First-principles data

| Formula | System | Theory | Remark | ⁵³Cr A-tensor principal component of smallest magnitude [MHz] | Intermediate-magnitude principal value of the ⁵³Cr hyperfine tensor [MHz] | ⁵³Cr principal hyperfine coupling constant (largest in magnitude) [MHz] | Core-polarization contribution to the ⁵³Cr isotropic hyperfine constant [MHz] |
|---|---|---|---|---|---|---|---|
| baddeleyite-type HfO2 | hafnium-site chromium (Cr(Hf)), charge +1, spin 1/2, about C1 symmetry, nucleus: Cr with 6 O at 1.64 to 2.22 Å, part of the defect and with the most spin | HSE06 | transition-metal guests' couplings missed their lab check; the orbital term is left out, and may be large | -2.72 | 3.22 | 81.8 | 68.4 |
| 4H-SiC | silicon-site chromium (Cr(Si)), 4H polytype, charge -2, spin 2, on the quasi-cubic site of Si, about C3v symmetry, nucleus: Cr with 4 C at 2.05 to 2.07 Å, part of the defect and with the most spin | HSE06 | transition-metal guests' couplings missed their lab check; the orbital term is left out, and may be large | 10.0 | 10.0 | 26.0 | 45.1 |